| formula | system | functional | remark | initial-state O 1s core-level binding energy shift relative to the O average in the defect-free film [eV] | change in the atom's initial-state O 1s binding energy on introducing the defect [eV] |
|---|---|---|---|---|---|
| amorphous InGaZnO4 of low density (4.75 g/cm³) | O atom (bonded to 1 In and 2 Ga; 3.51 Å from the defect) at an O vacancy holding one H (charge +1; as H on metal; the missing O was bonded to 3 In; nearest metals In at 1.9 Å, In at 2.1 Å, In at 2.1 Å, Zn at 3.2 Å and Zn at 3.4 Å) | r²SCAN | not checked against measurements; a learned potential made the glass; without the cell's charged background, about 0.2 eV higher per unit of positive charge; with the core hole its sign may differ | -0.09 | -0.04 |